Calculated properties

## Hf4Ru5Li [P4/mmm]
DFT-LDA results
remark: doubtful: the average over energy may be far from the value at the Fermi level itself, and can even change the other way
DOS near EF (about ±0.2 eV): 0.705 states/eV per atom

## lead tetroxide [P21/c]
N12 results
computed minimum vertical band gap: 1.924 eV

## Pt5InGe [P4/mmm]
r2SCAN meta-GGA results
cell volume per atom: 16 Å³ per atom

## MgCd2Zn3S6 [P3m1], +2% biaxial strain in the (11-20) plane, other dimensions held
HSE06 hybrid DFT results
effective mass of electrons: 0.20 m0